Carbon at the beryllium position in bromellite (BeO) (charge -2, C relaxed off the site, like an interstitial beside a vacancy) was studied in PBEsol, where its on-site spring constant k_min of carbon in the most compliant direction equals 8.4 eV/Å², its C self-force constant in the principal direction of intermediate stiffness equals 29.2 eV/Å² and its C self-force constant along the stiffest principal axis equals 67.1 eV/Å².